Computed values

Within DD-RSH-CAM, a F-for-O substitution in HfZrO4 (HZO) in Cmmm, no. 65 (Wyckoff site 4g with 1 Hf and 2 Zr neighbors at an average distance of 2.10 Å) is found to have a nearest-neighbour F–Hf distance, charge state +1 of 2.23 angstrom, an off-center displacement of F (charge state +1) of 0.02 angstrom, a nearest-neighbour F–Hf distance, charge state 0 of 2.21 angstrom, an off-center displacement of F (charge state 0) of 0.04 angstrom, a nearest-neighbour F–Hf distance, charge state -1 of 2.17 angstrom and an off-center displacement of F (charge state -1) of 0.46 angstrom.

An O atom (bonded to 1 In and 2 Ga; 3.75 Å from the defect) at interstitial H (charge -1; as H on metal; nearest metals In at 1.9 Å, In at 2.0 Å, In at 3.6 Å, In at 3.7 Å and In at 3.7 Å) in a-InGaZnO4 at a low density of 5.53 g/cm³ was studied in DFT-r2SCAN (remark: such values missed their lab check; a learned potential made the glass; usually not the lowest form at this charge), where its C_Q(¹⁷O) equals 5.37 MHz and its asymmetry parameter of the nuclear quadrupole interaction equals 0.46.

W migration by the interstitial mechanism in Ta4N3 in I4/mmm (an ordered alloy) was studied in PBEsol on r²SCAN geometries (remark: not checked against measurements), where its activation energy for migration within the (001) plane equals 2.58 eV, its migration barrier in all three dimensions equals 3.06 eV and its formation energy of the highest transition state for W migration, referenced to bulk W equals 11.57 eV.

A Ge-for-Al substitution paired with a Cl-for-O substitution in alpha-alumina (charge 0, atom: Ge with 5 O at 1.95 to 2.42 Å and 1 Cl at 2.46 Å, part of the defect) was studied in r²SCAN ΔSCF (remark: such values missed their lab check), where its ΔE_B(Ge 2p) relative to Ge_Al (q = +1) equals -2.36 eV, its initial-state Ge 2p binding-energy shift with respect to the Ge_Al defect with charge +1 equals -2.20 eV and its final-state component of the Ge 2p CLS (vs. Ge_Al with q = +1) equals -0.16 eV.

Within r²SCAN ΔSCF on r²SCAN+rVV10 geometries, a C atom (in C8H11O2Si; bonded to 3 H and O; one of 2 alike) of the adsorbed product of the step O-H* + SiPh(OMe)3 → O-SiPh(OMe)2* + MeOH on α-cristobalite SiO2(101) with 4.9 single silanols per nm² (coverage 0.61 per nm²) (remark: not checked against measurements; the product may have lower forms) is found to have a core-level C 1s binding-energy shift (relative to C bonded to 3 H and O in gaseous SiPh(OMe)3) of 0.02 eV, an initial-state part of the C 1s shift (relative to C bonded to 3 H and O in gaseous SiPh(OMe)3) of 0.70 eV and a final-state (screening) part of the C 1s shift (relative to C bonded to 3 H and O in gaseous SiPh(OMe)3) of -0.68 eV.

Ti randomly substituted for Si in TiSi (titanium monosilicide) in Pnma, no. 62 (12.0 defects per 100 lattice sites, i.e. 24% of the Si sublattice) was studied in DFT-PBEsol (remark: the lattice partly rebuilt itself on relaxing; a cell changed shape, which a film might not allow), where its minimum interatomic distance r_min for Si-Si pairs equals 2.35 angstrom, its shortest Si–Ti distance equals 2.42 angstrom and its minimum interatomic distance r_min for Ti-Ti pairs equals 2.42 angstrom.

Mo_3/RuAl(110) (clean surface) (putative global minimum, unreacted with the surface) was studied in RPBE (remark: the same calculation in r2SCAN+rVV10 missed its lab check), where its energy gain per atom on clustering of isolated adatoms (positive if clustering is favourable) equals 0.28 eV, its detachment energy of one atom to an isolated adatom equals 0.72 eV, its formation energy per atom relative to the bulk metal equals 1.13 eV and its E_bind per atom, free-atom reference (positive = stable) equals 4.53 eV.

Within CCSD(T)//ωB97X-D3(BJ), gaseous MoSF2 (name: difluorosulfidomolybdenum) (remark: not checked against measurements; spin-contaminated) is found to have a vertical ionization energy of 9.31 eV and an anion vertical electron detachment energy (VEDE) of 2.30 eV.

Within B3LYP-D4/C-PCM, the fourth intermediate in the aqueous cleavage of the Si-N bond of Si(NH2)2F-NHSiH3 (a cluster model of silicon nitride) by H3PO4 (1 further explicit water, etchant at 1 mol/L, associative path; at this point: adduct) is found to have a r(Si–N_leaving) of 1.825 angstrom.

Within optB88-vdW//rev-vdW-DF2, COH* → OH* + C* on Al-terminated Al3Ta(110) (remark: the same calculation in rev-vdW-DF2 missed its lab check) is found to have an activation energy (E_a) relative to the adsorbed reactant state of 0.33 eV.

Within r²SCAN + Boltzmann transport with a constant mean free path, SrOs2P2 in I4/mmm, no. 139 (relaxed using the r2SCAN functional) (remark: not checked against measurements) is found to have an orbital MR (B ⊥ I, Bλ = 100 T nm, three-axis average) of 0.39 %, an orbital MR (B ⊥ I, Bλ = 1000 T nm, three-axis average) of 21 %, an ordinary (orbital) longitudinal magnetoresistance averaged over three axes at a field–mean-free-path product of 100 T nm of 0.049 % and an ordinary (orbital) longitudinal magnetoresistance averaged over three axes at a field–mean-free-path product of 1000 T nm of 1.9 %.

The reaction SiCl2(g) + H* → SiHCl2* (insertion in a surface bond) at a surface Si atom on H-passivated Si(001)-(2×1) with one P atom immediately below the reaction site (2.36 nm² surface cell) was studied in rev-vdW-DF2//r²SCAN+rVV10 (remark: not checked against measurements; a barrierless path may exist; its electronic state is in doubt; other bonds change too), where its reaction barrier referenced to the starting point of the path equals 0.49 eV, its apparent barrier referenced to separated reactants equals -0.33 eV and its E_a,rev equals 1.37 eV.

Within binary-encounter-Bethe (BEB) theory on Hartree-Fock orbitals with an ωB97M-V threshold, gaseous InMe2(hfac) (name: (hexafluoroacetylacetonato)dimethylindium) (remark: not checked against measurements) is found to have a peak electron-impact total ionization cross section (TICS) of 24.0 Å² and an electron energy at the ionization cross section maximum of 100 eV.

Within transition-state theory on r²SCAN+rVV10, the reaction Ru(dmbd)(CO)3 → Ru(dmbd)(CO)2* + CO* (Ru(dmbd)(CO)3 = tricarbonyl(2,3-dimethylbutadiene)ruthenium) at a full inhibitor layer of trimethoxy(propyl)silane (bound by Si(nPr)(OMe)3 → SiC5H13O2* + CH3O*; 1.7 per nm²) on bare (100) face of TiN (1.78 nm² slab cell, gas phase at 10 Pa) (remark: not checked against measurements; an unconfirmed saddle; its electronic state is in doubt; with estimated vibrations) is found to have an activation energy for reaction out of the adsorbed state from the Arrhenius equation at 250 °C of 1.46 eV, a log10 of the pre-exponential factor for the reaction from the adsorbed state in s⁻¹ at 250 °C of 11.8, a log10 k_fwd (k_fwd in s⁻¹, adsorbed reactant) at 250 °C of -2.2 and a log10 of the site-normalized forward reaction rate in s⁻¹ at 250 °C, treating the reaction as irreversible of -12.0.

Within LAK on r²SCAN geometries, a Ga atom (bonded to 5 O; 3.56 Å from the defect) at an O vacancy holding one H (charge +1; as H on metal; the missing O was bonded to 2 In and 2 Zn; nearest metals In at 2.0 Å, Zn at 2.2 Å, In at 2.3 Å, Zn at 2.6 Å and In at 3.4 Å) in a-InGaZnO (In:Ga:Zn = 4:2:3) (remark: such values missed their lab check; a learned potential made the glass) is found to have a ⁷¹Ga NMR quadrupolar coupling parameter C_Q of 14.4 MHz.

Within PBEsol on HSE06 geometries, Na on Ga's site in wurtzite GaN in P63mc (charge -1, spin 1/2, about Cs symmetry, nucleus: Ga with 4 N at 1.93 to 1.95 Å, 1.95 Å from the atom with the most spin) (remark: the isotropic part lacks core polarization) is found to have an A_iso(⁶⁹Ga) of -63.1 MHz and an axial hyperfine coupling constant b of ⁶⁹Ga (with A∥ = a + 2b) of 2.49 MHz.

Within r²SCAN+rVV10, polar Pca2₁ orthorhombic Hf0.5Zr0.5O2 (zero stress, single Hf16Zr16O64 SQS, homogeneous polarization switching via the tetragonal phase) (remark: not checked against measurements) is found to have a polarization reversal barrier of 62.2 meV per formula unit and a ferroelectric polarization P_s along c, half of the total reversal 2P_s of 53.8 μC cm⁻².

Within r²SCAN+rVV10//rev-vdW-DF2, Ir(C2H4)F5 adsorbed on the Ir (111) facet (remark: the same calculation in rev-vdW-DF2 missed its lab check) is found to have a formation energy ΔE_f with respect to solid iridium and gaseous CH4, HF and H2 of 3.38 eV.

Within ωB97M-V//ωB97X-D3(BJ), dissociative electron attachment to gas-phase SnH2Cl yielding H⁻ and SnHCl (remark: not checked against measurements) is found to have a 0 K thermochemical threshold energy of 0.83 eV.

Within HISS, a Rh-for-Zr substitution in m-zirconia (spin-polarized, total moment 1 μB at charge state 0 and 0 μB at charge state -1) (remark: the host also self-traps holes; such values missed their lab check) is found to have a 0 K emission peak width (FWHM) for capture of a VBM hole by the -1 charge state of 0.54 eV.

Within optB88-vdW//rev-vdW-DF2, Al(CH3CH(CH2)CH3)(acac) adsorbed on Al/Ir-terminated IrAl(110) (acac: acetylacetonate) (remark: the same calculation in rev-vdW-DF2 missed its lab check) is found to have a formation energy ΔE_f with respect to solid aluminum and gaseous CH4, H2O and H2 of 3.15 eV.

Within r²SCAN on HSE06 geometries, the N interstitial paired with the N interstitial in 4H-silicon carbide (4H polytype, charge -1, spin 1/2, about C1 symmetry, nucleus: N with 1 C at 1.38 Å and 3 Si at 1.80 to 2.01 Å, part of the defect and with the most spin) (remark: this charge is never the stable one; in a test radical the isotropic part was over 25% off the all-electron value) is found to have an isotropic ¹⁴N hfcc of 23.3 MHz and a dipolar hyperfine coupling T of ¹⁴N (A∥ = A_iso + 2T) of 21.0 MHz.

Within r²SCAN+rVV10, one Cl2 molecule in organosilicate glass (SiCOH) with CH3/Si = 2/3 (Si27C18O45H54 model) (bottleneck geometry for a single cell: centre to nearest atom of the empty glass 1.57 Å, shortest guest–glass separation Cl···H 2.40 Å) (remark: not checked against measurements; the glass is a bond-switching model; for the intact gas, which may also react with the glass) is found to have an activation energy of permeability (peak of the lowest-barrier path across the glass, gas-phase reference) of 0.26 eV, an energy barrier for diffusion along the easiest path through the glass (highest point minus lowest-energy site) of 0.70 eV and a zero-point contribution to the permeation barrier of 0.03 eV.

Within RPBE//rev-vdW-DF2, AlHCl2 adsorbed on Al/Ni-terminated NiAl(110) (remark: the same calculation in rev-vdW-DF2 missed its lab check on binding energies) is found to have a harmonic Gibbs free energy of adsorption at 10 Pa and 200 °C of 0.10 eV, a harmonic Gibbs free energy of adsorption at 10 Pa and 300 °C of 0.35 eV and a harmonic Gibbs free energy of adsorption at 10 Pa and 400 °C of 0.60 eV.

Within r²SCAN-D4//ωB97X-D3(BJ), the gas-phase dissociative electron attachment e⁻ + MgCl(NHMe) → MgCl + NHMe⁻ (remark: not checked against measurements) is found to have a 0 K thermochemical threshold energy of 2.59 eV.

A freestanding [010]-oriented nanowire, 0.6 nm in diameter, of NiSi (nickel monosilicide) in Pnma, no. 62 (Ni4Si4 per period, 8 atoms in total) was studied in DFT-r2SCAN, where its N_broken/N_bulk for bonds no longer than 2.72 Å in the ideal cut equals 39 % and its share of atoms with fewer nearest neighbours than in the bulk (ideal cut) equals 88 %.

Al-doped anatase TiO2 with 2 Al on the Ti sublattice and 2 H at interstitial sites per 8 f.u. (lowest-energy configuration found, zero stress, space group P21, axes of the ideal anatase cell with a ≤ b) was studied in DFT-PBEsol (remark: not checked against measurements), where its a equals 3.709 angstrom, its lattice parameter b equals 3.709 angstrom, its lattice parameter c equals 9.637 angstrom, its formula-unit volume equals 33.14 Å3 and its greatest deviation of any interaxial angle from 90° equals 0.3 °.

CH2CHC adsorbed on Si-terminated Mo3Si(110) was studied in rev-vdW-DF2, where its minimum bond length from adsorbed-species carbon to surface silicon equals 1.85 angstrom, its minimum bond length from adsorbed-species carbon to surface molybdenum equals 2.16 angstrom, its longest intra-adsorbate C-C bond length equals 1.52 angstrom and its C-H bond length of the adsorbed species equals 1.10 angstrom.

the dissociation of [Ga(C4H5O6)(H2O)5]²⁺ into [Ga(C4H4O6)(H2O)4]⁺, H2O and H⁺ in water (ligand, in any protonation state: L-tartrate) was studied in r²SCAN-D4/SMD//B3LYP-D4 with 12 explicit outer waters (remark: the same calculation in ωB97M-V/SMD missed its lab check; the method's mean absolute error on like measurements is 2.6 log units), where its negative base-10 logarithm of the acid dissociation constant at 25 °C equals -0.9.

H3O⁺-assisted Si–N bond scission by HF in water at a corner Si(NH2)-NH unit of the silicon nitride cage cluster Si4(NH)6 with its remaining corners capped by H (explicit solvation by 3 extra waters, 1 molar etchant in preassociated form, direct channel, not via an adduct) was studied in r²SCAN-D4/SMD//B3LYP-D4 (remark: this method missed its lab check), where its ΔG_RC relative to isolated reactants (T = 25 °C) equals -30.8 kJ/mol, its ΔG(25 °C) for separated reactants → TS (Si–N cleavage with Si–F formation and 2 H transfers) equals -19.5 kJ/mol and its G(product complex) − G(separated reactants) at 25 °C equals -188.7 kJ/mol.

Within ωB97X-D3(BJ), gaseous HfCl3(Me-amd)⁺ (doublet, cation of: trichloro(N,N'-dimethylacetamidinato)hafnium) is found to have a center-to-ligand d_min(Hf–Cl) of 2.304 angstrom, a longest Hf–Cl distance from the central atom to a ligand of 2.319 angstrom, a center-to-ligand d_min(Hf–N) of 2.301 angstrom, a longest Hf–N distance from the central atom to a ligand of 2.318 angstrom, a smallest angle subtended at hafnium by two bonded chlorine atoms of 108 ° and a maximum Cl–Hf–Cl valence angle of 114 °.

An ordered monolayer of the thiol C2H6S (R-SH → RS* + H*, R = ethyl, H* on a surface anion) on bare monoclinic HfO2(-111) (2.29 molecules per nm², 1 per cell) was studied in optB88-vdW on rev-vdW-DF2 geometries (remark: not checked against measurements), where its grafting energy per molecule from the vapour onto the ungrafted surface (favourable when negative) equals -1.69 eV.